Calculated properties

We ran GGA-PBEsol on Cu₂SiO₄ [I4̄2d, tetragonal] (+0.8% (001) biaxial strain) (remark: doubtful; without LO-TO splitting) and found that its highest phonon wavenumber at q = 0 (without LO–TO splitting) is 846 cm^-1. When YHfCu2 [P4/mmm] (on the lattice of YHfZn2) is calculated with r2SCAN+SOC, the D(E) averaged from about 0.2 eV below to about 0.2 eV above EF is 0.915 states/eV per atom and the ⟨vF⟩ is 2.935 10⁵ m/s.